Calculated properties

With PET-OMat-S (machine-learned potential), we obtain for Ba$_6$Re$_2$N$_6$O (#148) a c$_{44}$ of 18.19 GPa, a Poisson's ratio (Hill) of 0.267, a longitudinal sound velocity v$_l$ (polycrystalline) of 3.575 km s⁻¹, a transverse acoustic velocity v$_T$ in polycrystalline form of 2.017 km s⁻¹ and a Θ$_D$ (elastic) of 234.8 K. Calculations on CoGa$_2$Al$_6$ (#189) with MACE-MPA-0 (machine-learned potential) yield a c$_{44}$ of 25.07 GPa, a Poisson's ratio (Hill) of 0.378, a longitudinal sound velocity v$_l$ (polycrystalline) of 5.079 km s⁻¹, a transverse acoustic velocity v$_T$ in polycrystalline form of 2.253 km s⁻¹ and a Θ$_D$ (elastic) of 302.1 K. Calculations on HfIr (P4/mmm) with PET-OMat-S (machine-learned potential) yield a c$_{44}$ of 60.72 GPa, a Poisson's ratio (Hill) of 0.371, a longitudinal sound velocity v$_l$ (polycrystalline) of 3.980 km s⁻¹, a transverse acoustic velocity v$_T$ in polycrystalline form of 1.801 km s⁻¹ and a Θ$_D$ (elastic) of 233.0 K. With SevenNet-0+D3(BJ) (machine-learned potential), we obtain for ScSiTe$_3$ (#148) a c$_{44}$ of 7.24 GPa and a Poisson's ratio (Hill) of 0.337.